Computed values

PBEsol ΔSCF on r2SCAN+rVV10 geometries run on α-cristobalite SiO2(101) with 4.9 single silanols per nm², N atom (in C4H12NO3Si; bonded to 2 C and Si; accepting an H bond from O) of the adsorbed product of the step O-SiMe2(NMe2)* + O3 → O-SiMe(NMe2)(CH2-OOOH)* (earlier: SiMe2(NMe2)2 binds at O-H and loses NMe2 as HNMe2), coverage 0.61 per nm² (remark: its lab check passed, but had no case like this; the product may have lower forms) finished: core-level N 1s binding energy (from the vacuum level of the adsorbate-free surface, calibrated to one measured line) = 404.65 eV
PBEsol ΔSCF on r2SCAN+rVV10 geometries run on amorphous Si3N4 bearing 4.3 NH2 groups and 4.3 NH groups per square nanometer, surface N atom (bonded to H and 2 Si, and to In of the adsorbate; 0.8 Å below the adsorbate-free surface's top heavy atom) beside reacted InMe3 (split into C2H6In (on N) and CH3 (on Si)), coverage 0.86 per nm² (remark: its lab check passed, but had no case like this; one small patch, and a learned potential made the glass; the surface is metastable, as it has a lower form; other products may be lower) finished: core-level N 1s binding energy (from the vacuum level of the adsorbate-free surface, calibrated to one measured line) = 402.29 eV, core-level N 1s binding-energy shift (relative to the substrate's own line) = 1.13 eV